Simulation summary

Compound & System & Functional & Remark & ω$_{harm}$ (lowest mode of the band) [cm⁻¹] & Harmonic frequency ω of the band's highest-frequency mode [cm⁻¹] \\
\hline
α-cristobalite SiO$_2$(101) surface with 4.9 single silanol groups per nm² & band of the symmetric C-H stretch of CH2 bonded to C and Ru (2 modes per cell) at the reacting site after the step O-H* + Ru(EtCp)(dmpd) → O-Ru(dmpd)* + EtCpH (dmpd = 2,4-dimethylpentadienyl), 1.6 nm² supercell & r2SCAN+rVV10 & such values missed their lab check in r2SCAN+rVV10; the product may have lower forms & 3057 & 3077 \\